* wurtzite aluminum nitride (P63mc, hexagonal), Ga_Al-Li_Al complex, charge +1, spin 3/2, about Cs symmetry, nucleus: Li with 4 N at 2.01 to 2.10 Å, part of the defect, 2.09 Å from the atom with the most spin: hybrid DFT (HSE06) d-projected spin magnetization within the atom's PAW sphere 0.001 electrons